Calculated properties

crystal	space group	system	theory	remark	result
diamond-cubic Ge	Fd-3m	B on Ge's site next to S on Ge's site, at the measured lattice, charge +1, C3v symmetry, local vibrational mode: the 2nd highest of 2	DFT (r2SCAN)	-	¹¹B→¹⁰B isotope shift of the harmonic frequency for the defect's B atom 13.0 cm-1; Δω_harm (³²S → ³⁴S, defect S atom) -0.2 cm-1
Si2H6 adsorbed on Si-terminated PtSi(011) (axes b < a < c) precovered with 3.8 CH3 per nm²	-	1.58 nm² cell	optB88-vdW//rev-vdW-DF2	the same calculation in rev-vdW-DF2 missed its lab check on clean surfaces	adsorption energy, with more negative values meaning stronger binding -0.55 eV; coverage-induced change in adsorption energy from the clean surface (positive if weaker) -0.11 eV
CuAu-I ordered InGaAs2	P-4m2, no. 115	Te-vacancy pair (Te_As–V_As), In and Ga in alternate (001) planes (the real alloy is mostly random), charge +2, atom: As with 2 Ga at 2.41 to 2.49 Å and 2 In at 2.64 to 2.67 Å, 4.0 Å from the defect	PBEsol ΔSCF on r²SCAN geometries	such values missed their lab check; one k-point can split like atoms by about 0.3 eV	As 3d core-electron binding energy shift (ΔCEBE) relative to the pristine lattice 0.50 eV
Ni2Si	Pnma, no. 62	substitutional Sc on the Si site (Sc_Si), rich limits set by the pure elements or spontaneous vacancies, ignoring other compounds	PBEsol on r²SCAN geometries	not checked against measurements	heat of solution of bulk scandium at the Ni-rich limit -1.07 eV; heat of solution of bulk scandium at the Si-rich limit 0.80 eV